DFT results

compound & space group & system & method & remark & result \\
\hline
Ge atom occupying an Ta site in amorphous Ta40W35Si25 & - & mean across local environments, one per site & r²SCAN & a learned potential made the glass & Bader effective charge of Ge, positive for electron loss -0.49 e; atoms-in-molecules (AIM) volume of Ge 16.2 Å^3; magnetic moment of the germanium atom, m(Ge) 0 Bohr magnetons; nearest-neighbour distance from Ge 2.54 Å \\
Pd2Si & P-62m & Ge migration by the vacancy mechanism, on Pd's site, paired with a vacancy of Pd & r²SCAN & - & net atomic charge of Ge from Bader analysis, lowest-energy state 0.22 e; magnetic moment of the germanium atom in the minimum-energy configuration 0 Bohr magnetons; ΔV_rel (ground state) 4.4 Å^3; minimum Ge-Pd distance in the ground state 2.48 Å; minimum Ge-Si distance in the ground state 2.66 Å \\